DFT results

- 3C-SiC (space group F-43m), vacancy of C next to a vacancy of Si, 3C polytype, charge +1, spin 3/2, about C3v symmetry, nucleus: C with 4 Si at 1.88 to 1.89 Å, 2.92 Å from the atom with the most spin, mean of 3 alike: HSE06 (remark: a state with opposed spins is lower; not HSE06's ground state) principal ¹³C hyperfine value (smallest in size) 4.40 MHz, principal ¹³C hyperfine value (middle in size) 4.45 MHz, principal ¹³C hyperfine value (largest in size) 9.03 MHz, core-polarization part of the isotropic ¹³C hyperfine coupling -1.45 MHz